- LaScGeO₅ (No. 15): HSE06 computed widest gap near the Fermi level 5.720 eV, computed gap between filled and empty levels 5.720 eV
- Li2Cd2Ti (P4/m): PBEsol formation energy 0.01 eV/atom
- Ca2AuAg (Fm-3m), neutral Ag vacancy, 32-atom cell, from the pure elements: r²SCAN+SOC formation energy 0.44 eV
- Ta₃Mo (100) surface (No. 129), film thickness 9.7 Å: HSE12s density of states within about 0.2 eV of the Fermi level 0.909 states/eV per atom